When F8Li5Y [I-4m2] is calculated with SevenNet-l3i5 (machine-learned potential), the lowest optical-branch frequency at the BZ center (negative for an imaginary mode) is 55.13 cm⁻¹.